DFT results

Calculations on BaYSi2 (Cmcm) with r2SCAN (remark: metallic, and in good metals electrons carry most of the heat) yield a Pugh's ratio B/G of 1.30, a longitudinal sound velocity v_L of 4.90 km/s, a transverse sound velocity of 3.02 km/s, a Debye velocity of 3.33 km/s, a characteristic Debye temperature Θ of 330 K and a glass limit of κ_lat of 0.67 W/m·K.